Formula; Space group; Theory; Result; observed
CsCl-type RhAl; -; r2SCAN meta-GGA; "mean on site force constant (Rh) 200 N/m; mean on site force constant (Al) 152 N/m"; -
type-II clathrate Si; Fd-3m; r2SCAN meta-GGA; static permittivity 9.3; Si (amorphous): static permittivity = 11.7 (hydrogenated a-Si:H)